Calculations on the (11-20) surface of HfZr2MoC4 (space group #160) (4.8 Å thick layer) with r2SCAN yield a mean distance to the nearest neighbour of 2.157 Å, a distance between the film's outermost nuclei of 3.323 Å and a shortest distance between two atoms of 1.975 Å. With HSE06, we obtain for the (001) surface of NaScGe2O6 pyroxene (8.0 Å thick layer) a mean distance to the nearest neighbour of 1.803 Å, a distance between the film's outermost nuclei of 7.723 Å and a shortest distance between two atoms of 1.667 Å. With r2SCAN, we obtain for the (100) surface of Hf2Cu2Ga (space group P4/mbm) (13.0 Å film) a mean distance to the nearest neighbour of 2.533 Å, a distance between the film's outermost nuclei of 11.66 Å and a shortest distance between two atoms of 2.407 Å. Calculations on the (010) surface of Fe2Pt2PdNi (space group Cm) (7.6 Å film) with PBEsol yield a mean distance to the nearest neighbour of 2.545 Å, a distance between the film's outermost nuclei of 5.761 Å and a shortest distance between two atoms of 2.496 Å. Calculations on the (100) surface of BaInP (space group #62) (11.4 Å thick layer) with r2SCAN yield a mean distance to the nearest neighbour of 2.718 Å, a distance between the film's outermost nuclei of 9.786 Å and a shortest distance between two atoms of 2.480 Å. Calculations on the (11-20) surface of Ti4InGeC2 (space group #187) (4.6 Å thick layer) with r2SCAN yield a mean distance to the nearest neighbour of 2.215 Å, a distance between the film's outermost nuclei of 3.231 Å and a shortest distance between two atoms of 1.990 Å. With rVV10, we obtain for a two-dimensional structure of MnSbTe (space group #156) (3 monolayers) a mean distance to the nearest neighbour of 2.692 Å, a height between the outermost atoms of 15.08 Å and a mean spacing of the layers of 5.984 Å. With r2SCAN, we obtain for the (001) surface of YNi4As2 (space group P42/mnm) (7.5 Å film) a mean distance to the nearest neighbour of 2.398 Å, a distance between the film's outermost nuclei of 5.898 Å and a shortest distance between two atoms of 2.281 Å. With HSE06, we obtain for the (010) surface of InGaAl3Sb5 (space group Cm) (6.6 Å film) a mean distance to the nearest neighbour of 2.676 Å, a distance between the film's outermost nuclei of 5.139 Å and a shortest distance between two atoms of 2.640 Å. Calculations on the (100) surface of NiSi2P3 (space group #44) (7.0 Å thick layer) with r2SCAN yield a mean distance to the nearest neighbour of 2.203 Å, a distance between the film's outermost nuclei of 6.894 Å and a shortest distance between two atoms of 2.150 Å. With r2SCAN, we obtain for the (101) surface of Ta3WMo2 (space group #123) (6.1 Å thick layer) a mean distance to the nearest neighbour of 2.647 Å, a distance between the film's outermost nuclei of 4.761 Å and a shortest distance between two atoms of 2.625 Å. Calculations on the (001) surface of Co2Ge (space group #129) (5.8 Å thick layer) with r2SCAN yield a mean distance to the nearest neighbour of 2.476 Å, a distance between the film's outermost nuclei of 3.484 Å and a shortest distance between two atoms of 2.473 Å. With r2SCAN, we obtain for the (110) surface of Ta5W (space group #123) (9.2 Å thick layer) a mean distance to the nearest neighbour of 2.726 Å, a distance between the film's outermost nuclei of 6.761 Å and a shortest distance between two atoms of 2.684 Å. Calculations on a (110)-cut slab of SrCd2 (approx. thickness 11 Å, Mg instead of the outermost Cd) with PBEsol yield a mean distance to the nearest neighbour of 3.056 Å, a height between the outermost atoms of 9.873 Å and a distance from a replaced site to the nearest atom of the rest of the film of 2.900 Å. With r2SCAN, we obtain for the (10-10) surface of Sc6PdSi2 (space group #189) (12.6 Å thick layer) a mean distance to the nearest neighbour of 2.728 Å, a distance between the film's outermost nuclei of 11.11 Å and a shortest distance between two atoms of 2.659 Å. Calculations on the (001) surface of La5RuTe4 (space group I4/m) (9.6 Å film) with r2SCAN yield a mean distance to the nearest neighbour of 2.967 Å, a distance between the film's outermost nuclei of 6.691 Å and a shortest distance between two atoms of 2.627 Å. With r2SCAN, we obtain for the (001) surface of ZrPdSb (space group #62) (7.9 Å thick layer) a mean distance to the nearest neighbour of 2.737 Å, a distance between the film's outermost nuclei of 6.487 Å and a shortest distance between two atoms of 2.661 Å. With r2SCAN, we obtain for the (100) surface of Cu2BSe3 (space group #36) (11.0 Å thick layer) a mean distance to the nearest neighbour of 2.144 Å, a distance between the film's outermost nuclei of 9.140 Å and a shortest distance between two atoms of 2.021 Å. With r2SCAN, we obtain for the (010) surface of ordered In0.4Ga0.6As0.2Sb0.8 (space group #44) (6.6 Å thick layer) a mean distance to the nearest neighbour of 2.659 Å, a distance between the film's outermost nuclei of 5.083 Å and a shortest distance between two atoms of 2.540 Å. With r2SCAN, we obtain for the (110) surface of Z-phase TaCrN (8.5 Å thick layer) a mean distance to the nearest neighbour of 2.074 Å, a distance between the film's outermost nuclei of 6.705 Å and a shortest distance between two atoms of 2.047 Å. Calculations on the (101) surface of Tl2PtCl4Br2 (space group I4/mmm) (17.1 Å film) with HSE06 yield a mean distance to the nearest neighbour of 2.592 Å, a distance between the film's outermost nuclei of 14.83 Å and a shortest distance between two atoms of 2.315 Å. Calculations on the (100) surface of CoPt2Cu (space group #139) (5.7 Å thick layer) with r2SCAN yield a mean distance to the nearest neighbour of 2.621 Å, a distance between the film's outermost nuclei of 3.942 Å and a shortest distance between two atoms of 2.613 Å. Calculations on the (110) surface of Sn3Se4 (space group #12) (11.5 Å thick layer) with r2SCAN yield a mean distance to the nearest neighbour of 2.651 Å, a distance between the film's outermost nuclei of 10.15 Å and a shortest distance between two atoms of 2.550 Å. Calculations on the (010) surface of CrCo5 (space group #38) (7.4 Å thick layer) with PBEsol (remark: doubtful) yield a mean distance to the nearest neighbour of 2.382 Å, a distance between the film's outermost nuclei of 6.312 Å and a shortest distance between two atoms of 2.339 Å. Calculations on the (100) surface of NbPt3 (space group #59) (6.8 Å thick layer) with r2SCAN yield a mean distance to the nearest neighbour of 2.701 Å, a distance between the film's outermost nuclei of 4.638 Å and a shortest distance between two atoms of 2.671 Å. With r2SCAN, we obtain for the (010) surface of SrLa7 (space group #71) (11.4 Å thick layer) a mean distance to the nearest neighbour of 3.514 Å, a distance between the film's outermost nuclei of 10.38 Å and a shortest distance between two atoms of 3.376 Å. With r2SCAN, we obtain for the (110) surface of Nb3Au (space group P4/mmm) (7.1 Å film) a mean distance to the nearest neighbour of 2.749 Å, a distance between the film's outermost nuclei of 4.724 Å and a shortest distance between two atoms of 2.708 Å. Calculations on the (11-20) surface of BaPdSbO6 (space group P312) (10.5 Å film) with PBEsol yield a mean distance to the nearest neighbour of 2.003 Å, a distance between the film's outermost nuclei of 9.865 Å and a shortest distance between two atoms of 1.806 Å. With r2SCAN, we obtain for the (10-10) surface of ZrAgAl (space group P-62m) (11.7 Å film) a mean distance to the nearest neighbour of 2.671 Å, a distance between the film's outermost nuclei of 10.21 Å and a shortest distance between two atoms of 2.575 Å. Calculations on the (110) surface of V2Au3 (space group #129) (4.6 Å thick layer) with PBEsol (remark: not the ground state) yield a mean distance to the nearest neighbour of 2.541 Å, a distance between the film's outermost nuclei of 2.684 Å and a shortest distance between two atoms of 2.155 Å. With r2SCAN, we obtain for the (11-20) surface of Sc4PtCu2Al (space group #166) (6.9 Å thick layer) a mean distance to the nearest neighbour of 2.717 Å, a distance between the film's outermost nuclei of 5.103 Å and a shortest distance between two atoms of 2.589 Å. With r2SCAN, we obtain for the (110) surface of Hf3Nb2C3N2 (space group #139) (9.0 Å thick layer) a mean distance to the nearest neighbour of 2.164 Å, a distance between the film's outermost nuclei of 7.019 Å and a shortest distance between two atoms of 2.037 Å.